Computed values

Formula  Functional  Remark  ΔE_seg (this site minus the equivalent site at 4.6 Å depth) [eV]
Mn_Ta in the outermost atomic layer of Ta(110)  BEEF-vdW on rescaled rev-vdW-DF2 geometries  the same calculation in rev-vdW-DF2 missed its lab check on pure metals; a lower magnetic state may have been missed; reference state: a lower magnetic state may have been missed  0.05